## ScPd₅ (space group P-62m, hexagonal)
r2SCAN results
mean Bader charge (Sc): 1.67 e
mean Bader charge (Pd): -0.33 e

## MgInGa₂ (space group Pmmn, orthorhombic)
r2SCAN results
mean Bader charge (Mg): 1.51 e
mean Bader charge (In): 0.04 e
mean Bader charge (Ga): -0.77 e

## NaTl₂HgCl₅ (space group Cmc2₁, orthorhombic)
r2SCAN+rVV10 results
mean Bader charge (Na): 0.87 e
mean Bader charge (Tl): 0.75 e
mean Bader charge (Hg): 0.95 e
mean Bader charge (Cl): -0.66 e

## SrMg₂ZnGa (space group I4mm, tetragonal)
r2SCAN results
mean Bader charge (Sr): 1.35 e
mean Bader charge (Mg): 1.28 e
mean Bader charge (Zn): -1.78 e
mean Bader charge (Ga): -2.14 e

## NaTlBr₃ (space group C2/c, monoclinic)
r2SCAN+rVV10 results
mean Bader charge (Na): 0.89 e
mean Bader charge (Tl): 0.92 e
mean Bader charge (Br): -0.60 e

## ZnAlF₅·2H₂O (space group Imma, orthorhombic)
r2SCAN results
mean Bader charge (Zn): 1.53 e
mean Bader charge (Al): 2.65 e
mean Bader charge (O): -1.24 e
mean Bader charge (H): 0.65 e
mean Bader charge (F): -0.86 e

## KMnSbSe₃ (space group P2₁/m, monoclinic)
r2SCAN+rVV10 results
mean Bader charge (K): 0.82 e
mean Bader charge (Mn): 1.03 e
mean Bader charge (Sb): 1.05 e
mean Bader charge (Se): -0.97 e

## PtAl₄B (space group I4₁/amd, tetragonal)
r2SCAN results
mean Bader charge (Pt): -4.67 e
mean Bader charge (Al): 1.99 e
mean Bader charge (B): -3.27 e

## BaCa₂Sn (space group Cmcm, orthorhombic)
r2SCAN results
mean Bader charge (Ba): 0.99 e
mean Bader charge (Sn): -2.64 e

## PaSeBr₂ (space group P2₁/m, monoclinic)
r2SCAN+rVV10 results
mean Bader charge (Pa): 2.21 e
mean Bader charge (Se): -1.03 e
mean Bader charge (Br): -0.59 e

## NaMgAlH₆ (space group P4₂nm, tetragonal)
r2SCAN results
mean Bader charge (Na): 0.84 e
mean Bader charge (Mg): 1.68 e
mean Bader charge (Al): 2.37 e
mean Bader charge (H): -0.81 e

## MgTeO₄ (space group P2/c, monoclinic)
r2SCAN results
mean Bader charge (Mg): 1.78 e
mean Bader charge (Te): 3.43 e
mean Bader charge (O): -1.30 e

## YFe3Si2 (space group P63/mmc)
r2SCAN results
mean Bader charge (Y): 1.70 e
mean Bader charge (Fe): -0.15 e
mean Bader charge (Si): -0.63 e

## Na₃CrV₂Se₆ (space group C2/m, monoclinic)
r2SCAN results
mean Bader charge (Na): 0.85 e
mean Bader charge (Cr): 1.28 e
mean Bader charge (V): 1.44 e
mean Bader charge (Se): -1.12 e

## La₂IrPdZn (space group P4/nmm, tetragonal)
r2SCAN results
mean Bader charge (La): 1.42 e
mean Bader charge (Ir): -1.70 e
mean Bader charge (Pd): -1.26 e
mean Bader charge (Zn): 0.11 e

## K₂TaBr₆ (space group P2₁/c, monoclinic)
r2SCAN+rVV10 results
mean Bader charge (K): 0.86 e
mean Bader charge (Ta): 2.06 e
mean Bader charge (Br): -0.63 e